Calculated properties

Calculations on an ordered monolayer of the amine C6H7N (R-NH2 → RNH2*, R = phenyl) on bare (001) surface of the monoclinic polymorph of HfO2 (2.53 molecules per nm², 2 per cell) with r2SCAN+rVV10 on rev-vdW-DF2 geometries (remark: not checked against measurements; includes a rearrangement of the surface) yield a ΔE_rxn per molecule (vs uncoated surface + gas, negative if favourable) of -1.99 eV.
With LAK on r2SCAN geometries, we obtain for an In atom (bonded to 5 O; 2.64 Å from the defect) at an O vacancy holding one H (charge +1; as H on metal; the missing O was bonded to 2 In and 2 Zn; nearest metals Zn at 1.8 Å, Zn at 1.8 Å, In at 2.6 Å, In at 2.7 Å and Ga at 2.8 Å) in non-crystalline InGaZnO4 formed by cooling at 270 kelvin per picosecond (remark: such values missed their lab check, which had only other elements; a learned potential made the glass) a QCC C_Q for In-115 of 293 MHz.
Calculations on HfCl4 adsorbed on a full inhibitor layer of trimethoxy(propyl)silane (bound by Si(nPr)(OMe)3 + H* → SiC5H13O2* + CH4O; 2.0 per nm²), less one molecule per cell, on amorphous TiO2 surface with an OH density of 4.1 nm⁻² (1.46 nm² cell) with transition-state theory on ωB97M-V//r2SCAN+rVV10 (remark: not checked against measurements; one patch of a glass that a learned potential made; with estimated vibrations) yield an Arrhenius Ea for molecular desorption at 250 °C of 2.01 eV, a lg(k_des/s⁻¹), molecular desorption, T = 150 °C of -6.1, a lg(k_des/s⁻¹), molecular desorption, T = 250 °C of -1.5 and a lg(k_des/s⁻¹), molecular desorption, T = 350 °C of 1.6.
Calculations on an O atom (bonded to 2 In and 2 Zn; 2.67 Å from the defect) at an O vacancy holding one H (charge -1; as H on metal; the missing O was bonded to 1 In and 2 Zn; nearest metals Zn at 1.8 Å, Zn at 2.0 Å, In at 2.2 Å, In at 3.2 Å and Zn at 3.3 Å) in amorphous ternary oxide containing indium and zinc in a mole ratio of 1 to 2 with DFT-r2SCAN (remark: such values missed their lab check; a learned potential made the glass; it may ionize in a larger cell; metals trap two of the electrons, and in HSE06 such forms are almost never as stable as charge +1) yield a ¹⁷O quadrupolar coupling constant C_Q of 2.13 MHz and an EFG asymmetry parameter η of 0.32.
Calculations on a C atom (in a molecule with no bond to the surface; bonded to 3 H and S) of intact adsorbed MeSO3H on OH-terminated amorphous SiO2 (4.1 OH nm⁻²) (coverage 0.69 per nm²) with r2SCAN ΔSCF on r2SCAN+rVV10 geometries (remark: not checked against measurements; one small patch, and a learned potential made the glass; the surface is metastable, as it has a lower form) yield a C 1s CLS (ref.: C bonded to 3 H and S in MeSO3H gas) of -1.22 eV, an initial-state part of the C 1s shift (relative to C bonded to 3 H and S in gaseous MeSO3H) of -0.16 eV and a final-state (screening) part of the C 1s shift (relative to C bonded to 3 H and S in gaseous MeSO3H) of -1.06 eV.
With DFT-PBEsol, we obtain for polar o-Hf0.5Zr0.5O2 with 6.25% of the cations replaced by Ti ((111) film at -1% biaxial strain, one quasi-random Hf15Zr15Ti2O64 cell, uniform polarization reversal with the polar and spacer layers swapping roles) (remark: the same calculation in r2SCAN+rVV10 missed its lab check; another path to the same state is lower; real films switch at far lower fields) an intrinsic switching field from the maximum slope of the energy path, forward of 10.6 MV/cm and an ideal coercive field from the steepest point of the switching energy profile, backward of 10.2 MV/cm.
With r2SCAN-D4/SMD//B3LYP-D4, we obtain for the aqueous cleavage of the Si-Sb bond of SiH2(OH)-SbH2 (a cluster model of antimony-doped silicon) by HF (3 further explicit waters, etchant at 1 mol/L, associative path) (remark: this method missed its lab check) a ΔGRC relative to isolated reactants (T = 25 °C) of 18.5 kJ mol⁻¹, a Gibbs free energy of the first transition state (Si-F bond formation and 2 H transfers) relative to the separated reactants at 25 °C of 49.3 kJ mol⁻¹, a Gibbs free energy at 25 °C of adduct intermediate Int1 referenced to the infinitely separated reactants of 42.9 kJ mol⁻¹, a Gibbs energy of the 2nd intermediate with respect to the infinitely separated reactants at 25 °C (bond ruptured, new group attached to the centre) of 27.3 kJ mol⁻¹ and a G_rel of the product complex (25 °C, reference: infinitely separated reactants) of -66.4 kJ mol⁻¹.
With r2SCAN ΔSCF, we obtain for substitutional germanium on the hafnium site in hafnon (hafnium(IV) silicate) (charge -2, atom: Si with 4 O at 1.60 to 1.64 Å, 3.0 Å from the defect) (remark: such values missed their lab check; the frozen core may make Si's shifts 10 to 20% too large) a Si 2p core-level shift relative to the perfect crystal of -0.92 eV, an initial-state contribution to the Si 2p core-level shift relative to the perfect crystal of -0.89 eV and a screening contribution to the Si 2p binding-energy shift with respect to the pristine crystal of -0.03 eV.
With HSE06-D3(BJ)//r2SCAN+rVV10, we obtain for the reaction AsH3(g) → AsH2* + H* (dissociative adsorption; AsH2 goes to the Ga atom and H to the Ge atom) at the two atoms of one dimer (bare Ge and bare Ga) on bare Ge(001)-2×1 surface (2.56 nm² cell) (remark: r2SCAN+rVV10 missed its lab check on barriers; a higher saddle may lie on the way) an energy of the transition state above the separated reactants of -0.03 eV and an Ea,rev of 1.32 eV.
With RPBE//rev-vdW-DF2, we obtain for the reaction TaCp(CO)2* → Ta(CO)2* + (Cp)* on Al-terminated Al3Ta(110) (remark: a much lower path may exist; DFT didn't follow the whole path) an Ea from the adsorbed reactant of 1.63 eV.
Calculations on interstitial Ni in 4H-SiC (P63mc) (4H polytype, charge +1, spin 1/2, about Cs symmetry, nucleus: C with 4 Si at 1.85 to 2.00 Å and 1 Ni at 1.95 Å, 1.95 Å from the atom with the most spin, mean of 2 alike) with DFT-HSE06 yield a ¹³C Fermi contact term a of 3.54 MHz, a dipolar ¹³C hyperfine coupling constant T (A∥ = a_iso + 2T) of 5.71 MHz, a ∫(ρ↑ − ρ↓) dV over the atom's Voronoi cell of 0.038 electrons, a site-projected net spin of s character (PAW sphere) of 0.001 electrons and a local p-channel spin population (PAW-sphere projection) of 0.022 electrons.
Calculations on RhCp(CO)2 adsorbed on Rh(111) precovered with 3.8 NH per nm² (1.57 nm² cell) with rev-vdW-DF2 yield a shortest Rh_ads–Rh_surf distance of 2.65 Å, a d_min(C–Rh), adsorbate C to surface Rh of 1.94 Å, a r_max(Rh–C), adsorbate-internal bonds of 2.35 Å, a r_max(C–C), adsorbate-internal bonds of 1.43 Å and an intra-adsorbate C–O bond length of 1.19 Å.